The band of the Mo-O stretch of O bonded to Ir and Mo (one mode per cell) at the reacting site after the step MoOCl4 → MoOCl3* + Cl* on bare Ir(111) surface (cell area 1.0 nm²) was studied in PBEsol (remark: not checked against measurements; the product may have lower forms), where its IR intensity per cell with the field normal to the surface equals 0.1 km/mol.

Within PBEsol, the band of the umbrella of CH3 bonded to Ga (2 modes per cell) at the reacting site after the step Ga(CH3)3(g) → Ga(CH3)2* + CH3* (at two bonded surface atoms (bare Si and bare Si)) on otherwise H-covered Si(110) (1.3 nm² cell) (remark: not checked against measurements; the product may have lower forms; rough, from few k-points) is found to have an infrared band strength per cell, summed over the two in-plane axes of 9.0 km/mol.

Within rev-vdW-DF2, the band of the symmetric Si-C stretch of CH3 bonded to Si (mixed with the Si-O stretch of O bonded to C and Si; motion of the slab's own bonds; one mode per cell) at the reacting site after the step O-H* + SiMe3(OMe) → O-SiMe2(OMe)* + CH4 on α-cristobalite SiO2(101) with 4.9 single silanols per nm² (1.6 nm² cell) (remark: not checked against measurements; the product may have lower forms; less sure, as it couples to atoms that were held) is found to have an IR intensity per cell with the field normal to the surface of 1.3 km/mol.

The band of the N-H stretch of hydrogen-bonded NH2 bonded to Hf and Si (the higher in wavenumber of 2 such; one mode per cell) at the reacting site after the step N-HfCl3* + NH3 → N-HfCl2(NH2)* + HCl (earlier: HfCl4 binds at N-H and loses Cl as HCl) on (0001) surface of β-Si$_3$N$_4$ bearing 6.0 NH$_2$ and 6.0 NH per square nanometer (cell area 1.5 nm²) was studied in PBEsol (remark: not checked against measurements; the product may have lower forms; rough, from few k-points), where its infrared band strength per cell, summed over the two in-plane axes equals 37 km/mol.

The band of the bend of OH bonded to two Hf (mixed with the symmetric Hf-O stretch of OH bonded to two Hf; antisymmetric Hf-O stretch of O bonded to four Hf; the 7th highest in wavenumber of 7 such; one mode per cell) at the reacting site before the step O-H* + O-Hf(OH)3* → (O)2Hf(OH)2* + H2O (earlier: HfCl4 binds at O-H and loses Cl as HCl, then H2O replaces the grafted group's Cl with OH, releasing HCl (three times)) on (-111) facet of monoclinic HfO$_2$ hydroxylated to 2.3 terminal and 2.3 bridging OH sites per nm² (cell area 1.3 nm²) was studied in r2SCAN+rVV10 (remark: not checked against measurements; less sure, as it couples to atoms that were held), where its IR intensity per cell with the field normal to the surface equals 0.6 km/mol.

Within rev-vdW-DF2, the band of the O-H stretch of hydrogen-bonded OH bonded to two Zn (one mode per cell) at the reacting site before the step O-H* + O-WF5* → (O)2WF4* + HF (earlier: WF6 binds at O-H and loses F as HF) on OH-terminated amorphous InGaZnO$_4$ (6.9 OH nm⁻²) (cell area 1.2 nm²) (remark: not checked against measurements; one small patch, and a learned potential made the glass) is found to have an IR intensity per cell with the field normal to the surface of 66 km/mol.